Computed values

* siloxane-bridged α-quartz SiO₂(0001) with 2.8 HBr/nm² adsorbed on the bare surface, removal of one surface atom as H2O(g), 1.44 nm² cell: RPBE//r2SCAN+rVV10 (remark: not checked against measurements; a rebuilt layer, which a real surface needn't reach; an upper bound) removal energy (at the easiest site found, with any ligands taken from the surface) 0.57 eV